Calculated properties

PET-OMAD-S+D3(BJ) (machine-learned potential) gives Ga7P4As2Sb (R3m) (+1.5% uniaxial strain along [0001]) a strain energy E$_{s}$ of 1.972 meV atom⁻¹ and a uniaxial stress (tension positive) of 1.948 GPa. DFT (PBE) gives cubic MoC (Fm-3m, #225) a ρ of 8.620 g/cm³, an average nearest-neighbour interatomic distance of 2.183 Å, a lattice constant a of 4.365 Å and an average of the 6 shortest interatomic distances from the Mo site of 2.183 Å. In the lab, it shows a density of 9.15 g/cm³ (fcc) and a = 4.28 Å (face-centred cubic, quenched from Mo-C melt, alongside Mo2C). DFT (PBEsol) predicts that Cs2ZrI6 (Fm-3m) (+1.6% biaxial strain in the (001) plane) (remark: without LO-TO splitting) has a highest phonon wavenumber at q = 0 (without LO–TO splitting) of 184 cm⁻¹. DFT (LDA) predicts that orthorhombic ordered Si$_{0.5}$Ge$_{0.25}$Sn$_{0.25}$ (Pmm2, #25) (+3% biaxial strain parallel to (001), zero out-of-plane strain) (remark: without LO-TO splitting) has a highest phonon wavenumber at q = 0 (without LO–TO splitting) of 412 cm⁻¹.